First-principles data

G0W0 from r2SCAN (with r2SCAN's spin-orbit coupling added) predicts that BiGaO3 [Pcca] has a calculated difference between the direct and fundamental band gaps (G0W0+SOC) of 0.08 eV.
DFT (r2SCAN) predicts that IrNi₃Sc₂Ge₄ [P4mm, No. 99] has a shear modulus of 31 GPa and a Young's modulus of elasticity of 87 GPa.
r2SCAN+rVV10 predicts that SnCd₄Ag₈Si₃Te₈Se₈ [C2, No. 5] has a total magnetic moment per atom of 0.0 μB/atom.
DFT (PBEsol) predicts that Hf2GeN [P63/mmc] has a formation energy per atom of -1.2 eV atom⁻¹.
r2SCAN+rVV10 predicts that Hg8Cd15PtSe16S8 [P1] (no spin) has a density ρ of 6.44 g cm⁻³ and a cohesive energy per atom of 2.58 eV atom⁻¹.
DFT (r2SCAN) gives potassium hexaboride [Pm-3m, No. 221] a V/N of 11 Å³ per atom.
r2SCAN, against HSE06's band edges gives magnesium at an interstitial site in Ti₇Zr₅O₂₄ [Pc, No. 7] a deepest defect level measured from the nearest band edge of 0.74 eV.
DFT (r2SCAN) gives In₃Zr [I4/mmm, No. 139] a shear modulus of 50 GPa and a Young's modulus of elasticity of 124 GPa.
DFT (r2SCAN) predicts that the Al₃CuMn₂(131) surface [Cmmm, No. 65] has a surface energy of 1.5 J/m².
r2SCAN+rVV10 predicts that the Bi₂TlAu₂(100) surface [P4/nmm, No. 129] has a workfunction of 4.2 eV.
DFT (r2SCAN) gives Zr₁₆MgAs₁₅ [Im-3m, No. 229] a density ρ of 6.61 g cm⁻³, a formation energy ΔE_cp relative to the most competing phases of 113 meV/atom, a cohesive energy per atom of 5.40 eV atom⁻¹ and a N(E_F) of 0.53 per eV per atom.
DFT (r2SCAN) predicts that SnMgAsP [I2₁2₁2₁, No. 24] has a formation energy per atom of -0.4 eV atom⁻¹.